Computed values

H2 adsorbed on methylated amorphous SiO2 (a model of SiOCH), with 2.8 Si-CH3 and 1.4 OH per nm², carrying the product of O-H* + Ru(dmbd)(CO)3 → O-Ru(CO)3(dmbd·H)* (1.45 nm² cell) was studied in r²SCAN+rVV10 (remark: one patch of a glass that a learned potential made; the slab may have a lower form), where its change in surface dipole moment per simulation cell upon adsorption (positive when its positive end faces outward) equals 0.01 e Å, its ZPE correction to E_ads equals 0.05 eV and its harmonic entropy change of adsorption, ΔS_ads(250 °C, 1 bar) equals -68 J/(mol K).